First-principles data

Formula; Symmetry; Case; Functional; Remark; Result; measured
vanadia; C2/m; 2D sheet, 1-layer slab; DFT (LDA); -; conduction band minimum below the vacuum level 7.05 eV; V2O5 (Pmmn): electron affinity 6.46 eV
YMoN₃; Ama2; -; DFT-HSE06; -; "theoretical largest energy gap near the Fermi level 1.981 eV; theoretical E_gap (HOMO-LUMO) 1.981 eV"; -
CaCo4Sn6; -; (001) film, about 9 Å thick (on the ordered crystal's own axes), with Ge for the outermost Sn; DFT-HSE06; -; theoretical Eg 0.00 eV; -
CsClF₆(112̄0); R3̄m; 11.4 Å thick film; DFT-HSE06; -; valence band maximum below the vacuum level 8.63 eV; -
MgYPd2; P4/mmm; Sn substituting for Mg, 1 in 8; DFT-PBEsol; -; DOS near EF (about ±0.4 eV) 0.434 states/eV per atom; -
Hf₂NiGe₂(001); C2/m; 8.5 Å thick film; MACE-MPA-0 (machine-learned potential); -; surface energy 1.59 J m-2; -
MgHgSe2; Cm; (010) surface, 8.6 Å film; DFT-r2SCAN; -; valence band maximum below the vacuum level 6.11 eV; -
cubic trizinc dinitride; -; substitutional Fe impurity at the Zn site (FeZn), 1 out of 24; DFT-PBEsol; -; "M_tot per cell 4.074 μB; highest spin moment of any atom 3.015 μB"; -
cristobalite silicon(IV) oxide; P4₁2₁2; neutral Si interstitial (Siᵢ), 24-atom supercell; DD-r2SCANH; doubtful; theoretical largest energy gap near the Fermi level 4.726 eV; undoped SiO2 (amorphous): band gap 8.9 eV (approximate)
Pt₅PdGe₂Si; Amm2; -; DFT-PBEsol; doubtful: the k-mesh, or the interpolation on it, may be too coarse; DOS near EF (about ±0.2 eV) 0.247 states/eV per atom; -
HfZrS₄; C2/c; 2D sheet, layer count 2; HSE06+D3; -; "average nearest-neighbor distance ⟨dNN⟩ 2.537 Å; height difference Δz between the highest and lowest atoms 8.890 Å; average spacing between neighboring layers 6.012 Å"; -
PuGe₃; Pm3̄m; -; PBEsol+D3(BJ); not the ground state; magnetic moment per atom 1.21 Bohr magnetons per atom; -
GaAl₃Sb₄; Pmm2; neutral Ga on the Al site (GaAl) (site 1 of 2), 32-atom supercell; DD-r2SCANH; -; "theoretical largest energy gap near the Fermi level 1.407 eV; theoretical E_gap (HOMO-LUMO) 1.407 eV"; -
RbNaMgO₂; C2/c; -; HLE16; -; orientationally averaged effective hole mass (harmonic average) 6.238 m_e; -
Ca₈As₅S; I4̄; substitutional Sb impurity at the As site (SbAs) (site 2 of 2), 1 out of 10; DFT-HSE06; doubtful: this method may have relaxed the cell to another structure than the given one; DOS near EF (about ±0.4 eV) 0.009 states/eV per atom; -
Rb₂Cd₂OSe₂; C2/m; neutral O vacancy defect (VO), 28-atom supercell; DFT-PBEsol; -; "theoretical largest energy gap near the Fermi level 1.615 eV; theoretical E_gap (HOMO-LUMO) 1.615 eV"; -